Task: estimate the r²SCAN result for the (10-1) surface of AuO8PtS2 [C2/m, no. 12] (O termination above 3 O, from the bulk band edges).
Answer: EA 6.67 eV

Q: What does HSE06 give for the (001) surface of KSmF4 [Pnma] (ending in K over F, from the bulk band edges) (remark: 4f levels left out)?
A: The EA is -1.45 eV.

Q: What does r²SCAN+rVV10 give for the (001) surface of ClInS4Sb2 [C2/m, no. 12] (S termination above In, from the bulk band edges)?
A: The EA is 4.55 eV.

Q: What does r²SCAN give for the (10-10) surface of BaMg2FeH8 (barium magnesium iron hydride) [P-3m1, no. 164] (MgH2 termination above 2 H, from the bulk band edges)?
A: The EA is 2.24 eV.

Q: What does r²SCAN give for the (100) surface of monoclinic CaGe2O5 (O termination above O and CaGe2O, from the bulk band edges)?
A: The EA is 3.73 eV.

Task: estimate the r²SCAN+rVV10 result for the (010) surface of Na3HoCl6 (sodium holmium chloride) [P21/c, no. 14] (Cl termination above Cl, from the bulk band edges) (remark: 4f levels left out).
Answer: EA 2.10 eV

Task: estimate the HSE06 result for the (110) surface of alpha-PbO2-type F2Mg (F termination above Mg, from the bulk band edges).
Answer: EA 1.19 eV

Task: estimate the HSE06 result for the (112) surface of Cu2O (copper oxide) [I41/amd, no. 141] (Cu termination above O, from the bulk band edges).
Answer: EA 5.04 eV
Experimentally, Cu2O (cuprite, Pn-3m) has an electron affinity of 3.3 eV (approximate).

Q: What does r²SCAN give for the (100) surface of Bi2OS2 [Cmc21] (ending in Bi2OS2 over Bi2OS2, from the bulk band edges)?
A: The EA is 3.26 eV.

Task: estimate the HSE06 result for the (100) surface of anatase O2Ti [I41/amd, no. 141] (O2Ti termination above O2Ti, from the bulk band edges).
Answer: EA 4.61 eV
As measured, O2Ti (anatase, I41/amd) has an electron affinity of 3.9 eV.

Task: estimate the HSE06 result for the (010) surface of K3LiO7P2 [C2221, no. 20] (Li termination above a half layer of K and 2 O, from the bulk band edges).
Answer: EA -1.07 eV

Q: What does r²SCAN+rVV10 give for the (001) surface of OSeTe [P21/m, no. 11] (Se termination above Te, from the bulk band edges)?
A: The EA is 4.52 eV.

Task: estimate the r²SCAN result for the (010) surface of Sr2ZnHfS5 [Cmc21] (ending in half a plane of S over Zn, S, Sr, Sr, S, S and Hf, from the bulk band edges).
Answer: EA 5.11 eV

Task: estimate the HSE06 result for the (100) surface of RbF·H2O [Pnma, no. 62] (Rb termination above F, from the bulk band edges).
Answer: EA -0.81 eV

Q: What does HSE06 give for the (110) surface of Cd8Te7Se [F-43m] (ending in half a plane of Cd4Te4 over Cd4Te3Se, from the bulk band edges)?
A: The EA is 4.52 eV.

Q: What does HSE06 give for the (010) surface of CrF5 [Pbcm] (ending in half a plane of F over F, from the bulk band edges)?
A: The EA is 7.97 eV.

Q: What does HSE06 give for the (10-10) surface of K3Mo2Br9 (potassium molybdenum bromide) [P63/m, no. 176] (a half layer of KBr termination above Br, from the bulk band edges)?
A: The EA is 2.74 eV.

Q: What does HSE06 give for the (01-111) surface of LiNbO2 (lithium niobium oxide) [R3m, no. 160] (O termination above Nb, from the bulk band edges)?
A: The EA is 1.08 eV.

Q: What does r²SCAN+rVV10 give for the (101) surface of Rb2SnTe5 (rubidium tin telluride) [I4/mcm, no. 140] (a half layer of RbTe termination above Te, from the bulk band edges)?
A: The EA is 3.58 eV.

Q: What does HSE06 give for the (110) surface of ordered Hg0.75Zn0.25S [P-43m, no. 215] (a half layer of Hg termination above S, from the bulk band edges)?
A: The EA is 6.08 eV.

Q: What does HSE06 give for the (001) surface of F3O2Re [P21/c, no. 14] (O termination above O and F, from the bulk band edges)?
A: The EA is 4.91 eV.

Task: estimate the HSE06 result for the (111) surface of FeO (iron oxide) [C2/c, no. 15] (O termination above 2 Fe, from the bulk band edges).
Answer: EA 1.79 eV

Q: What does r²SCAN give for the (011) surface of ZnAu2F8 (zinc gold fluoride) [P21/c, no. 14] (F termination above F, Au, F and F, from the bulk band edges)?
A: The EA is 7.27 eV.

Task: estimate the r²SCAN+rVV10 result for the (100) surface of AgO7SbSe2 [Cmcm, no. 63] (Se termination above O, from the bulk band edges).
Answer: EA 2.95 eV

Task: estimate the r²SCAN+rVV10 result for the (210) surface of ordered AlSb0.75As0.25 [P-43m, no. 215] (a half layer of Al termination above Al and SbAs, from the bulk band edges).
Answer: EA 3.81 eV

Q: What does HSE06 give for the (010) surface of MgNi4O9 [P2/c, no. 13] (2 O termination above 2 O and Mg, from the bulk band edges)?
A: The EA is 4.88 eV.

Task: estimate the r²SCAN result for the (01-12) surface of CaBi2PdO6 (calcium bismuth palladium oxide) [R3, no. 146] (2 O termination above Ca, from the bulk band edges).
Answer: EA 2.71 eV

Q: What does r²SCAN+U give for the (001) surface of Cs2CoO3 (cesium cobalt oxide) [Cmce, no. 64] (CsO termination above CsO and Co, from the bulk band edges)?
A: The EA is 2.39 eV.

Task: estimate the r²SCAN+rVV10 result for the (101) surface of Cu2GaAlTe4 (copper gallium aluminum telluride) [I-42m, no. 121] (a half layer of Ga termination above Te, from the bulk band edges).
Answer: EA 4.57 eV

Task: estimate the HSE06 result for the (001) surface of RbCON4H [P-1, no. 2] (2 N termination above RbN, from the bulk band edges).
Answer: EA 0.57 eV

Q: What does r²SCAN+U give for the (001) surface of orthoferrite FeO3Tb (2 O termination above O, from the bulk band edges) (remark: 4f levels left out)?
A: The EA is 3.26 eV.

Q: What does HSE06 give for the (10-14) surface of CaIn2HfO6 (calcium indium hafnium oxide) [R3, no. 146] (O termination above 2 O, from the bulk band edges)?
A: The EA is 3.63 eV.